An ordered alloy with As substituting for 1 of 8 Si atoms in Si in #227 (neutral Si7As supercell, space group P-43m, uniaxial tension along [111], all other stress components relaxed) was studied in r2SCAN, where its length of the most stretched Si–As bond at 12.5% tensile strain equals 2.774 Å, its length of the most stretched Si–As bond at 15% tensile strain equals 2.893 Å, its length of the most stretched Si–As bond at 17.5% tensile strain equals 3.014 Å, its length of the most stretched Si–As bond at 20% tensile strain equals 3.131 Å, its length of the most stretched Si–As bond at 22.5% tensile strain equals 3.244 Å and its length of the most stretched Si–As bond at 25% tensile strain equals 3.366 Å.

Within LC-ωPBE-D3(BJ)/SMD//B3LYP-D4 with no outer waters, the aqueous conversion of [YF4(OH)(H2O)2]²⁻ (pentagonal bipyramidal, singlet) to [YF4(OH)(H2O)]²⁻ (octahedral, singlet) (balanced by liquid water) (remark: not checked against measurements) is found to have a standard Gibbs energy change (ΔG°, 25 °C) of -21.0 kJ/mol.

Within ωB97M-V//ωB97X-D3(BJ), the gas-phase dissociative ionization e⁻ + ZrCl4(PMe3) → ZrCl4 + PMe3⁺ + 2 e⁻ (remark: not checked against measurements) is found to have a reaction threshold energy from thermochemistry at 0 K of 8.81 eV.

the gas-phase dissociative ionization e⁻ + SiHMe3 → SiHMe2 + CH3⁺ + 2 e⁻ was studied in CCSD(T)//ωB97X-D3(BJ) (remark: not checked against measurements), where its reaction threshold energy from thermochemistry at 0 K equals 13.68 eV.

The zinc–carbon complex (Zn_Al–C_Al) in α-Al2O3 in #167 (q = 0) was studied in r2SCAN, where its atoms-in-molecules (AIM) charge of one oxygen atom 2.8 Å from the defect's center equals -1.65 e, its atoms-in-molecules (AIM) charge of one oxygen atom 2.9 Å from the defect's center equals -1.68 e, its atoms-in-molecules (AIM) charge of one oxygen atom 3.1 Å from the defect's center equals -1.58 e, its q_Bader(O) averaged over 3 atoms 3.4 Å from the defect center equals -1.65 e, its atoms-in-molecules (AIM) charge of one aluminum atom 3.4 Å from the defect's center equals 2.53 e and its atoms-in-molecules (AIM) charge of one oxygen atom 3.8 Å from the defect's center equals -1.65 e.

Within rev-vdW-DF2, CCHCHCHCHC adsorbed on the Ru (0001) facet is found to have a shortest adsorbate-to-substrate C–Ru bond distance of 1.98 Å and a r_max(C–C), adsorbate-internal bonds of 1.46 Å.

CH3C(CH3)O* ⟶ CH3CCH3* + O* at the Al-terminated (110) facet of γ-phase TiAl was studied in RPBE//rev-vdW-DF2 (remark: not checked against measurements), where its reaction energy at infinite separation of the adsorbed species equals -0.92 eV.

Silicon-site iron (Fe_Si) in quartz (SiO2) in #154 (charge 0, spin 2, about C2 symmetry, nucleus: Si with 4 O at 1.60 to 1.62 Å, 3.2 Å from the atom with the most spin, mean of 2 alike) was studied in DD-PBE0 on HSE06 geometries (remark: the isotropic part lacks core polarization), where its ²⁹Si isotropic hyperfine coupling constant equals -7.89 MHz and its A_dip(²⁹Si) (A∥ = A_iso + 2A_dip) equals -0.92 MHz.

Within PBE0-D3(BJ)//ωB97X-D3(BJ), the gas-phase dissociation MoO2I2 → MoO2I + I (remark: not checked against measurements) is found to have an energy required to break the bond at T = 0 K of 2.93 eV.

Within r2SCAN-D4/SMD//B3LYP-D4 with no outer waters and a literature proton hydration energy, [Ni(NH3)2(H2O)4]2+ = [Ni(NH3)2(OH)(H2O)3]+ + H+ (aqueous) (remark: the same calculation in ωB97M-V/SMD missed its lab check; the method's mean absolute error on like measurements is 4.0 log units) is found to have a −log₁₀ Ka (T = 25 °C) of 12.3.

Within r2SCAN+rVV10//rev-vdW-DF2, the reaction SiCl3CH3* → SiCl2CH3* + Cl* on Si-terminated tetragonal MoSi2(112) (remark: not checked against measurements) is found to have a reaction energy at infinite separation of the adsorbed species of -1.36 eV.

gaseous SiCl2 (name: silicon dichloride) was studied in r2SCAN-D4//ωB97X-D3(BJ), where its adiabatic ionisation potential (AIP) equals 9.33 eV.

Within transition-state theory on PBEsol with r2SCAN+rVV10's prefactor, a lone Ir ad-atom on W(100) (remark: the same calculation in r2SCAN+rVV10 missed its lab check on barriers; the prefactor is assumed, and may be tenfold off) is found to have a single-path rate of place exchange between adatom and surface atom at 25 °C of 1.8e-13 s⁻¹, a single-path rate of place exchange between adatom and surface atom at 100 °C of 1.9e-08 s⁻¹, a single-path rate of place exchange between adatom and surface atom at 250 °C of 0.010 s⁻¹ and a single-path rate of place exchange between adatom and surface atom at 400 °C of 16 s⁻¹.

Within r2SCAN+rVV10, planar-constrained hexagonal h-GaN with 12.5% of the cations replaced by Zn and 12.5% by Zr (fully relaxed, single Ga36Zn6Zr6N48 SQS) is found to have an effective coordination of Ga atoms of 3.6, a mean bond distance of Ga to its bonded neighbours of 1.951 Å, an effective coordination of Zr atoms of 4.3, a mean bond distance of Zr to its bonded neighbours of 2.093 Å, an effective coordination of Zn atoms of 3.6 and a mean bond distance of Zn to its bonded neighbours of 2.032 Å.

the gas-phase reaction PEtCl2 → PCl2 + Et was studied in PBE0-D3(BJ), where its BDE_298 equals 275.4 kJ/mol and its ΔS(298 K, 1 bar) for the reaction equals 193 J/(mol K).

hexagonal ReB2 in #194 ((0001)-oriented single crystal, current in the (0001) plane at 90° to [11-20], completely diffuse boundary scattering at the surfaces) was studied in r2SCAN + a Boltzmann size-effect model (remark: not checked against measurements; its bulk resistivity comes from a calculation that missed its lab check), where its film resistivity ρ at t = 5 nm, T = 295 K equals 22.1 μΩ·cm, its film resistivity ρ at t = 10 nm, T = 295 K equals 18.1 μΩ·cm and its film resistivity ρ at t = 20 nm, T = 295 K equals 15.6 μΩ·cm.

The vacancy–magnesium complex (V_O–Mg_Ga) in beta-Ga2O3 (charge 0, spin 1/2, on the O site with 3 Ga at a mean 1.91 Å and the Ga site with 6 O at a mean 2.00 Å, about C1 symmetry, nucleus: O with 3 Ga at 1.88 to 2.04 Å and 1 Mg at 2.11 Å, 4.26 Å from the atom with the most spin) was studied in HSE06 (remark: this charge is never the stable one), where its principal component of A(¹⁷O) with the smallest absolute value equals -13.7 MHz, its intermediate-magnitude principal value of the ¹⁷O hyperfine tensor equals -13.8 MHz, its principal component of A(¹⁷O) with the largest absolute value equals -18.5 MHz and its core-polarization contribution to the ¹⁷O isotropic hyperfine coupling constant equals 0.88 MHz.

interstitial H near the a-HfO2/a-InGa3Zn2O8 interface (4.9 Å deep in the amorphous InGa3Zn2O8 measured from interface #1, number of bonds: 1 to O for charge +1 e, 1 to Ga and 1 to Zn for charge -1 e) was studied in HSE06 (remark: one site in one model), where its total spin moment in charge state -1 equals 0.00 μB, its shortest bond distance from the H atom, to a neighbouring Zn, charge state -1 equals 1.63 Å and its Q(H) from IAO analysis, charge state -1 equals -0.36 e.

Within binary-encounter-Bethe (BEB) theory on Hartree-Fock orbitals with an ωB97M-V threshold, gaseous CuCp(OH2) (name: aqua(cyclopentadienyl)copper) (remark: not checked against measurements; Hartree-Fock's electronic state may differ from DFT's) is found to have an electron-impact TICS at 50 eV of 15.5 Å², an electron-impact TICS at 70 eV of 16.7 Å², an electron-impact TICS at 100 eV of 16.7 Å², an electron-impact TICS at 200 eV of 14.1 Å², an electron-impact TICS at 500 eV of 8.88 Å² and an electron-impact TICS at 1000 eV of 5.58 Å².

the gas-phase reaction SiH3OCH(CH2N(CH3)2)(CH3) → SiHOCH(CH2N(CH3)2)(CH3) + H2 was studied in PBE0-D3(BJ) (remark: the same calculation in ωB97M-V missed its lab check on main-group barriers), where its activation enthalpy ΔH‡ at 298 K, one step equals 240.9 kJ/mol and its one-step entropy of activation (298 K, 1 bar) equals -5 J/(mol K).

Within r2SCAN+rVV10, tetragonal (P42/nmc) ZrO2 with Ca on 3.12% of the cation sites and Ta on 6.25% of the cation sites (stress-free, one quasi-random Zr29Ta2CaO64 cell) is found to have an effective coordination of O atoms of 3.3 and a mean bond distance of O to its bonded neighbours of 2.145 Å.

Within CCSD(T)//PBE0-D3(BJ), the gas-phase reaction Ir(acac)(C4H6) → Ir(acac) + butadiene (C4H6: butadiene, acac: acetylacetonato) (remark: not checked against measurements) is found to have a BDE_298 of 410.2 kJ/mol.

The reaction Ru(tmm)(CO)3 → Ru(tmm)(CO)2* + CO (Ru(tmm)(CO)3 = tricarbonyl(trimethylenemethane)ruthenium) on amorphous TiO2 with 4.1 OH/nm² (in-plane cell area 1.46 nm², pressure of the gas 10 Pa) was studied in transition-state theory on r2SCAN+rVV10 (remark: this method missed its lab check on sticking probabilities; a lower path may exist; one patch of a glass that a learned potential made; with estimated vibrations), where its log10 of net reaction events per site per second at 150 °C, disregarding competing reactions equals -13.1, its log10 of net reaction events per site per second at 250 °C, disregarding competing reactions equals -10.8, its log10 of net reaction events per site per second at 350 °C, disregarding competing reactions equals -9.2 and its log10 of net reaction events per site per second at 450 °C, disregarding competing reactions equals -8.0.

A C atom (in C9H10O2Ru; bonded to O and Ru, and to N of the surface) of reacted RuCpEt(CO)2 (inserted into a surface Si-N bond) on a-Si3N4 with 4.3 NH2 sites and 4.3 NH sites per nm² of surface (coverage = 0.86/nm2) was studied in r2SCAN+rVV10 (remark: one small patch, and a learned potential made the glass; the surface is metastable, as it has a lower form; other products may be lower), where its r(C-O) equals 1.33 Å, its r(C-Ru) equals 1.95 Å, its C–N bond length to the surface equals 1.35 Å and its vertical position with respect to the top non-H surface atom prior to adsorption equals 0.2 Å.